Calculated properties

r2SCAN run on Heusler MnNi2Sb (space group Fm-3m), (110) facet, 6.3 Å thick film finished: calculated band gap = 0.00 eV
r2SCAN run on lautite (AsCuS), (010) facet, 7.5 Å thick film finished: work function = 5.18 eV
SevenNet-0 (machine-learned potential) run on ordered Hf0.5Zr0.5O2 (space group Pmmn), neutral oxygen vacancy (V_O) (site 3 of 4), 48-atom cell, chemical potentials of the pure elements finished: formation energy = 5.17 eV
PBEsol run on HfS6Sn3Te2, atomically thin sheet (remark: doubtful) finished: work function = 5.30 eV
r2SCAN run on tetragonal Ba2Cu3O6Y finished: density of states within about 0.4 eV of the Fermi level = 0.227 states/eV per atom
RPBE run on hafnium dioxide, slab cut parallel to the (001) plane, roughly 8 Å in thickness, outermost Hf sites occupied by W finished: ionization energy = 3.66 eV
PBEsol run on ordered InP0.5Sb0.5 (space group P3m1), (11-20) facet, 6.6 Å thick film finished: ionization energy = 5.05 eV
WC run on NbMo2 (space group Fmmm), (100) surface, 8.0 Å film (remark: doubtful: it includes the strain energy of another functional's geometry) finished: surface energy = 3.50 J/m²
r²SCAN+rVV10 run on titanium monosilicide (space group Cmmm), (010) facet, 6.2 Å thick film (remark: doubtful: it includes the strain energy of another functional's geometry) finished: surface energy = 1.38 J/m²
PBE run on chromium manganese telluride CrMn3Te4 (space group P-3m1), (10-10) facet, 10.7 Å thick film (remark: not the ground state; doubtful: it includes the strain energy of another functional's geometry) finished: surface energy = 0.35 J/m²
r²SCAN+D3(BJ) run on actinium dihydride (space group Fm-3m), neutral hydrogen vacancy (V_H), H-rich environment, 48 atoms per supercell finished: formation energy = 1.60 eV
PBEsol run on iron nickel phosphide Fe3NiP2 (space group Pmn21) finished: magnetic moment = 0.62 μB per atom